PBEsol on r2SCAN geometries predicts that substitutional Be on the Hf site in amorphous Hf41Si11N48 (averaged over the different sites) (remark: not checked against measurements; a learned potential made the glass; some hops don't start from their lowest state; only 2 sites gave a value; sites were chosen for an easy hop of the host's atom) has a jump barrier into an adjacent hafnium vacancy of 0.76 eV. RPBE on r2SCAN geometries predicts that substitutional Pt on the Hf site in amorphous Hf41Si11N48 (averaged over the different sites) (remark: not checked against measurements; a learned potential made the glass; some hops don't start from their lowest state; some hops end in hardly any well; sites were chosen for an easy hop of the host's atom) has a jump barrier into an adjacent hafnium vacancy of 1.34 eV. PBEsol on r2SCAN geometries gives substitutional Bi on the Hf site in amorphous Hf41Si11N48 (averaged over the different sites) (remark: not checked against measurements; a learned potential made the glass; other atoms move most in some hops; sites were chosen for an easy hop of the host's atom) a jump barrier into an adjacent hafnium vacancy of 0.72 eV.